Calculated properties

When the (100) surface of Sc3FeC4 in No. 71 (d_slab = 5.0 Å) is calculated with HISS, the theoretical E_gap is 0.0 eV. When bulk Sc3FeC4 (Immm) is measured, the band gap is 0 eV (a metal, no gap).